DFT results

brownmillerite In<sub>2</sub>Sr<sub>2</sub>O<sub>5</sub> (space group Ima2), +1.2% biaxial strain in the (100) plane by PBEsol (remark: without LO-TO splitting) -> highest zone-center phonon frequency 637 cm⁻¹